| Compound | Symmetry | System | Method | Remark | Result |
|---|---|---|---|---|---|
| bare TiN(100) surface | - | ordered monolayer of the carboxylic acid C19H38O2 (R-COOH → RCOO* + ½ H2, R = octadecyl), 4.48 molecules per square nanometre, with 2 in the computational cell | rev-vdW-DF2 | - | total number of gauche linkages in the tails 0 per cell; average number of bonds between adsorbate and surface, N<sub>b</sub> 2 per molecule; average adsorbate–substrate bond length d(O–Ti) 2.07 angstrom |
| the first intermediate in the aqueous oxidation of the Ge-Ge bond of Ge(OH)2-Ge on an edge of a ten-atom cage cut from germanium and capped with H, as on a (100) face (a cluster model of germanium) by peracetic acid | - | 3 further explicit waters, etchant at 1 mol/L, multistep oxidation; at this point: adduct | B3LYP-D4/C-PCM | - | d(Ge–Ge) for the bond to the leaving group 2.463 angstrom |
| HfSiO4 | I41/amd | Ti on Hf's site next to interstitial H, charge 0, C1 symmetry, local vibrational mode: the 2nd highest of 3, in a phonon gap | RPBE at r²SCAN's lattice | its lab check passed, but had no case like this | harmonic vibrational wavenumber 791 cm^-1 |
| tetragonal (P42/nmc) Hf<sub>0.5</sub>Zr<sub>0.5</sub>O<sub>2</sub> co-doped with 9.38 at.% Sc and 9.38 at.% V (cation basis) | - | relaxed lattice parameters and positions (zero stress), one Hf<sub>13</sub>Zr<sub>13</sub>Sc<sub>3</sub>V<sub>3</sub>O<sub>64</sub> SQS, no configurational averaging | HSE06 | not checked against measurements; the tetragonal cell is distorted, and is tetragonal only on average | calculated band gap E<sub>g</sub> (counting any defect levels) 3.89 eV |